Calculations on an extra Y atom in amorphous Ru70Ta30 (relaxed from the largest voids, mean over sites) with RPBE on r2SCAN geometries (remark: not checked against measurements; a learned potential made the glass) yield a solution energy with respect to elemental bulk Y of 0.85 eV and a saddle-point solution energy of the lowest-barrier hop vs. bulk Y of 2.63 eV.

With r2SCAN, we obtain for Cr substituting for Si (CrSi) in trimolybdenum silicide (Pm$\bar{3}$n) (chemical potentials bounded by the elemental phases or spontaneous vacancy formation, competing compounds not considered) (remark: not checked against measurements) a dissolution energy of Cr from bulk Cr (Mo-rich) of 0.75 eV and a dissolution energy of Cr from bulk Cr (Si-rich) of 2.08 eV.

With HSE06 on r2SCAN geometries, we obtain for an added Co atom in a-TiSi$_{2}$O$_{6}$ (in charge state +3, E$_{F}$ = (E$_{VBM}$ + E$_{CBM}$)/2, averaged over the most favourable site per cell) (remark: not checked against measurements; a learned potential made the glass) a solution energy (atomic Co reference) of -2.32 eV.

With r2SCAN, we obtain for Sn substituting for N (SnN) in molybdenum mononitride (Pnma) (chemical potentials bounded by the elemental phases or spontaneous vacancy formation, competing compounds not considered) (remark: not checked against measurements; the perfect host can distort, which makes this less sure) a dissolution energy of Sn from bulk Sn (Mo-rich) of 8.48 eV and a dissolution energy of Sn from bulk Sn (N-rich) of 9.50 eV.

Calculations on B at a vacancy trap on the Co sublattice of cobalt disilicide (Fm$\bar{3}$m) (B with 8 Si neighbors, incl. vacancy formation, μ_B from α-B, μ_Co from elemental Co) with r2SCAN+rVV10 on rescaled r2SCAN geometries (remark: not checked against measurements) yield a solution energy without ZPE correction of 1.36 eV.

Calculations on Co substituting for Hf (CoHf) in hafnium carbide (Fm$\bar{3}$m) with r2SCAN (remark: not checked against measurements) yield a Co impurity formation energy, referenced to bulk Co and bulk Hf of 5.83 eV.

With optB86b-vdW on r2SCAN geometries, we obtain for Cd on Ta's site in TaC (Fm-3m) (remark: not checked against measurements) a Cd impurity formation energy, referenced to bulk Cd and bulk Ta of 5.31 eV.

With r2SCAN, we obtain for an extra Fe atom in amorphous Al2O3 (charge +1, Fermi level at mid-gap, mean over cells' lowest sites) (remark: not checked against measurements; a learned potential made the glass) a solution energy with respect to elemental bulk Fe of 1.92 eV and a solution energy (atomic Fe reference) of -2.71 eV.

With PBEsol on r2SCAN geometries, we obtain for the Pd interstitial (Pd$_{\mathrm{i}}$) in diniobium nitride (P$\bar{3}$1m) (remark: not checked against measurements; a lower, disordered structure isn't counted) a Pd defect formation energy (reference: elemental bulk Pd) of 5.46 eV.

Calculations on Rh substituting for Os (RhOs) in Al1 Os1 (Pm$\bar{3}$m) (chemical potentials bounded by the elemental phases or spontaneous vacancy formation, competing compounds not considered) with RPBE on r2SCAN geometries (remark: not checked against measurements) yield a dissolution energy of Rh from bulk Rh (Os-rich) of -1.38 eV and a dissolution energy of Rh from bulk Rh (Al-rich) of -2.11 eV.

Calculations on I trapped at a vacancy of Ni in Ni3Al (Pm-3m) (I next to 11 Ni and 1 Al, one Al atom moved from its own site to a site of Ni, including the vacancy's formation, I taken from HI with release of H2, removed Ni referred to the pure element) with RPBE on rescaled r2SCAN geometries (remark: not checked against measurements; run without spin, though r2SCAN would give the crystal moments) yield a solution energy without ZPE correction of 3.11 eV and a solution energy including r2SCAN zero-point energy of 3.13 eV.

Calculations on an extra antimony atom in phosphosilicate glass with a 1:8 P-to-Si ratio (in charge state +1, E$_{F}$ = (E$_{VBM}$ + E$_{CBM}$)/2, averaged over the most favourable site per cell) with PBEsol on r2SCAN geometries (remark: not checked against measurements; the glass is a bond-switching model) yield a solution energy with respect to elemental bulk Sb of 2.76 eV and a solution energy (atomic Sb reference) of -0.34 eV.

With PBE0-D3(BJ) on r2SCAN+rVV10 geometries, we obtain for one H2 molecule in amorphous ZrSiO4 (at one cell's lowest site, centred 2.79 Å from the nearest atom of the undisturbed glass, closest contact H to O 2.47 Å) (remark: not checked against measurements; a learned potential made the glass) an energy of solution from the gas phase (negative if energetically favourable) of -0.16 eV.

Calculations on an extra Zn atom in amorphous Hf41Si11N48 (relaxed from the largest voids, mean over sites) with PBEsol on r2SCAN geometries (remark: not checked against measurements; a learned potential made the glass) yield a solution energy with respect to elemental bulk Zn of 0.58 eV.

Calculations on Fe substituting for Ni (FeNi) in trinickel silicide (Pm$\bar{3}$m) (chemical potentials bounded by the elemental phases or spontaneous vacancy formation, competing compounds not considered) with optB86b-vdW on r2SCAN geometries (remark: not checked against measurements) yield a dissolution energy of Fe from bulk Fe (Ni-rich) of 0.58 eV and a dissolution energy of Fe from bulk Fe (Si-rich) of -0.02 eV.

With RPBE on rescaled r2SCAN geometries, we obtain for C at a vacancy trap on the Si sublattice of rhodium silicide (Pnma) (C neighboring 5 Rh, incl. Si vacancy formation, μ_C from CH$_{4}$ with H$_{2}$ as product, μ_Si from pure Si) (remark: not checked against measurements) a solution energy without ZPE correction of 5.46 eV and a solution energy including r2SCAN zero-point energy of 4.88 eV.

With r2SCAN+rVV10 on rescaled r2SCAN geometries, we obtain for S at a vacancy trap on the Al sublattice of Al3 Ni2 (P$\bar{3}$m1) (most favorable of the nonequivalent Al sites, S surrounded by 5 Ni and 6 Al, counting the cost of creating the vacancy, chemical potentials of S from gaseous S$_{2}$ and of Al from its elemental phase) (remark: not checked against measurements) a solution energy without ZPE correction of 0.77 eV and a solution energy including r2SCAN zero-point energy of 0.78 eV.

Calculations on Sn substituting for Ti (SnTi) in Al1 N1 Ti2 (P6$_{3}$/mmc) with r2SCAN (remark: not checked against measurements) yield a Sn impurity formation energy, referenced to bulk Sn and bulk Ti of 3.99 eV.

With RPBE on rescaled r2SCAN geometries, we obtain for interstitial P in Ni2Si (Pnma) (most stable site, P takes a site of Si and pushes that atom out, P next to 9 Ni, host Ni/Si displaced off the lattice sites, P taken from P2 gas) (remark: not checked against measurements; the lowest interstitial has a host atom off its site, which may take a high barrier to reach; in the undisturbed crystal it would dissolve less, bind to vacancies more strongly and perhaps move faster) a solution energy without ZPE correction of 2.43 eV and a solution energy including r2SCAN zero-point energy of 2.48 eV.

Calculations on Li substituting for Si (LiSi) in zirconium disilicide (Cmcm) (lowest-energy inequivalent site, rich limits bounded by the elemental phases or spontaneous vacancy formation, competing compounds not considered) with r2SCAN (remark: not checked against measurements) yield a dissolution energy of Li from bulk Li (Zr-rich) of -0.55 eV and a dissolution energy of Li from bulk Li (Si-rich) of 0.24 eV.

With RPBE on r2SCAN geometries, we obtain for Sn substituting for Nb (SnNb) in niobium trialuminide (I4/mmm) (remark: not checked against measurements) a Sn impurity formation energy, referenced to bulk Sn and bulk Nb of 4.40 eV.

With optB86b-vdW on r2SCAN geometries, we obtain for the Ta interstitial (Ta$_{\mathrm{i}}$) in titanium carbide (Fm$\bar{3}$m) (remark: not checked against measurements; it pushes an atom of Ti off its site) a Ta defect formation energy (reference: elemental bulk Ta) of 7.57 eV.

With HSE06 on r2SCAN geometries, we obtain for an extra Co atom in amorphous Al3O3N (charge 0, mean over cells' lowest sites) (remark: not checked against measurements; a learned potential made the glass) a solution energy (atomic Co reference) of -1.00 eV.

With r2SCAN, we obtain for Sb substituting for Si (SbSi) in titanium disilicide (Cmcm) (most favorable crystallographically distinct site) (remark: not checked against measurements) a Sb impurity formation energy, referenced to bulk Sb and bulk Si of 1.65 eV.

With optB86b-vdW on r2SCAN geometries, we obtain for Ni substituting for Mo (NiMo) in Al1 Mo3 (Pm$\bar{3}$n) (remark: not checked against measurements) a Ni impurity formation energy, referenced to bulk Ni and bulk Mo of 1.10 eV.

With optB86b-vdW on r2SCAN geometries, we obtain for Os substituting for Ti (OsTi) in titanium silicon carbide (P6$_{3}$/mmc) (most favorable crystallographically distinct site) (remark: not checked against measurements) an Os impurity formation energy, referenced to bulk Os and bulk Ti of 2.17 eV.

With RPBE on r2SCAN geometries, we obtain for a Ni substitutional (NiAg) in silver (Fm$\bar{3}$m) (remark: not checked against measurements) a Ni defect formation energy (reference: elemental bulk Ni) of 0.72 eV.

With PBEsol on r2SCAN geometries, we obtain for Co substituting for Hf (CoHf) in hafnium diboride (P6/mmm) (chemical potentials bounded by the elemental phases or spontaneous vacancy formation, competing compounds not considered) (remark: not checked against measurements; may not be converged with the cell's size) a dissolution energy of Co from bulk Co (Hf-rich) of 4.73 eV and a dissolution energy of Co from bulk Co (B-rich) of 1.49 eV.

Calculations on one Ne atom in amorphous LaAlO3 (at one cell's lowest site, centred 2.43 Å from the nearest atom of the undisturbed glass, closest contact Ne to O 2.57 Å) with r2SCAN on r2SCAN+rVV10 geometries (remark: not checked against measurements; a learned potential made the glass) yield an energy of solution from the gas phase (negative if energetically favourable) of 0.48 eV.

With r2SCAN, we obtain for the I interstitial (I$_{\mathrm{i}}$) in nickel monoaluminide (Pm$\bar{3}$m) (preferred site: substitutional I_Al with an Al_Ni antisite and an off-lattice Ni, nearest neighbours of I: 9 Ni, 6 Al, μ_I from I2(g)) (remark: not checked against measurements; the lowest interstitial has a host atom off its site, which may take a high barrier to reach; the small cell strains the interstitial, raising its energy) a solution energy without ZPE correction of 10.01 eV and a solution energy E$_{sol}$ including zero-point energy of 10.02 eV.

Calculations on Mn substituting for N (Mn$_{\mathrm{N}}$) in divanadium nitride (P$\bar{3}$1m) (lowest-energy inequivalent site, rich limits bounded by the elemental phases or spontaneous vacancy formation, competing compounds not considered) with RPBE on r2SCAN geometries (remark: not checked against measurements) yield a dissolution energy of Mn from bulk Mn (V-rich) of 2.53 eV and a dissolution energy of Mn from bulk Mn (N-rich) of 5.08 eV.

With r2SCAN, we obtain for Au substituting for Ru (AuRu) in Ru1 Ti1 (Pm$\bar{3}$m) (chemical potentials bounded by the elemental phases or spontaneous vacancy formation, competing compounds not considered) (remark: not checked against measurements) a dissolution energy of Au from bulk Au (Ru-rich) of 1.76 eV and a dissolution energy of Au from bulk Au (Ti-rich) of 0.06 eV.